Simulation summary

| compound | system | functional | remark | infrared intensity per cell for polarization perpendicular to the surface [km/mol] |
|---|---|---|---|---|
| low-cristobalite SiO₂(101) (single-silanol coverage: 4.9 nm⁻²) | band of the Si-O stretch of OH bonded to Si (mixed with the motion of the slab's own bonds; the higher in wavenumber of 2 such; 2 modes per cell) at the reacting site after the step O-H* + Mo(NtBu)2(NMe2)2 → O-Mo(NtBu)2(NMe2)* + HNMe2, 1.6 nm² cell | DFT (PBEsol) | not checked against measurements; the product may have lower forms | 46 |